Simulation summary

niobium trialuminide (NbAl3) [#139], Pt diffusion by exchange with a vacancy, on the Al sublattice, in a pair with one Al vacancy by RPBE on r²SCAN geometries (remark: not checked against measurements; activation energies built on it missed their lab check) → migration barrier in all three dimensions 2.00 eV, energy of the highest solute–vacancy exchange transition state above the lowest-energy solute–vacancy pair 2.00 eV
MoC [P-6m2], Cd migration by the vacancy mechanism, on C's site, paired with a vacancy of C by optB86b-vdW on r²SCAN geometries (remark: not checked against measurements; an upper bound; activation energies built on it missed their lab check) → E_m in the (001) plane 2.47 eV, upper bound on the 3D migration barrier 4.32 eV, energy of the highest solute–vacancy exchange transition state above the lowest-energy solute–vacancy pair 1.59 eV
Ta [P42/mnm], Pd migration by the interstitial mechanism by PBEsol on r²SCAN geometries (remark: not checked against measurements; activation energies built on it missed their lab check) → migration barrier in all three dimensions 1.10 eV
rhodium aluminide (RhAl) [#221], Ga diffusion by exchange with a vacancy, on the Rh sublattice, in a pair with one Rh vacancy by RPBE on r²SCAN geometries (remark: not checked against measurements; an upper bound; activation energies built on it missed their lab check) → migration barrier in all three dimensions 3.06 eV, energy of the highest solute–vacancy exchange transition state above the lowest-energy solute–vacancy pair 0.88 eV
diffusion of the pair of substitutional Ti and a vacancy on Si sites along the (112)[1-10] symmetric tilt grain boundary in C11b WSi2 by DFT-PBEsol (remark: not checked against measurements; may depend on the cell's width) → migration barrier E_m, [1-10] direction 2.52 eV, lowest activation energy for migration along the boundary minus that in the bulk 1.28 eV, migration barrier in the easiest direction minus the bulk's, plus the segregation energy -0.87 eV
hafnium nitride (HfN) [#225], Mg hopping between interstitial positions by RPBE on r²SCAN geometries (remark: not checked against measurements) → migration barrier in all three dimensions 1.60 eV, transition-state solution energy of Mg, highest saddle, vs. elemental bulk Mg 11.13 eV
tantalum nitride (TaN) [#189], Cu diffusion by exchange with a vacancy, on the Ta sublattice, in a pair with one Ta vacancy by RPBE on r²SCAN geometries (remark: not checked against measurements; activation energies built on it missed their lab check) → activation energy for migration in the [001] direction 3.23 eV, upper-bound migration barrier for diffusion in the (001) plane 3.69 eV, upper bound on the 3D migration barrier 4.13 eV, energy of the highest solute–vacancy exchange transition state above the lowest-energy solute–vacancy pair 0.60 eV
diffusion of the O self-interstitial in bulk rock-salt MgO, net charge 0 e by DFT-HSE06 (remark: the same calculation in r2SCAN missed its lab check) → activation barrier for migration 1.54 eV
rhombohedral lanthanum aluminate [#167], Mn hopping between interstitial positions, path: the lowest for long-range travel, charge +2 by DFT-HSE06 (remark: not checked against measurements) → migration energy ΔE_m 2.49 eV
CNTi2 [#141], Zn hopping between interstitial positions, alloy with ordered site occupancies by DFT-r2SCAN (remark: not checked against measurements) → activation energy for migration in the [100] direction 1.47 eV, migration barrier in all three dimensions 1.75 eV, transition-state solution energy of Zn, highest saddle, vs. elemental bulk Zn 9.49 eV
zirconium carbide (ZrC) [#225], Fe hopping between interstitial positions by DFT-r2SCAN (remark: not checked against measurements) → migration barrier in all three dimensions 1.16 eV, transition-state solution energy of Fe, highest saddle, vs. elemental bulk Fe 6.61 eV
diffusion of the B interstitial or interstitialcy in bulk diamond-cubic Si, charge +1 by DFT-PBEsol (remark: not checked against measurements; no finite-size charge correction) → activation barrier for migration 1.13 eV
HfC [Fm-3m], Au migration by the interstitial mechanism by DFT-r2SCAN (remark: not checked against measurements) → migration barrier in all three dimensions 3.23 eV, transition-state solution energy of Au, highest saddle, vs. elemental bulk Au 11.03 eV, energy of the true interstitial relative to the lowest-energy configuration, in which it occupies a host site 2.42 eV, activation energy for migration as a true interstitial, with no stop on a host atom's site 0.80 eV
diffusion of the pair of substitutional Sn and a vacancy on Si sites in bulk fluorite NiSi2 by RPBE (remark: not checked against measurements) → activation barrier for migration 1.29 eV
titanium silicon carbide (Ti3SiC2) [#194], Mg diffusion by exchange with a vacancy, on the Si sublattice, in a pair with one Si vacancy by RPBE on r²SCAN geometries (remark: not checked against measurements; activation energies built on it missed their lab check) → E_m in the (001) plane 1.11 eV, energy of the highest solute–vacancy exchange transition state above the lowest-energy solute–vacancy pair 1.11 eV
pentatitanium trisilicide (Ti5Si3) [#193], Os diffusion by exchange with a vacancy, on the Ti sublattice, in a pair with one Ti vacancy by PBEsol on r²SCAN geometries (remark: not checked against measurements; activation energies built on it missed their lab check) → activation energy for migration in the [001] direction 3.26 eV, upper bound on the 3D migration barrier 3.86 eV, energy of the highest solute–vacancy exchange transition state above the lowest-energy solute–vacancy pair 3.26 eV